{"compound": "CdSiP2", "space_group": "I-42d", "system": "(110) face", "method": "r²SCAN", "ionisation energy [eV]": 5.72}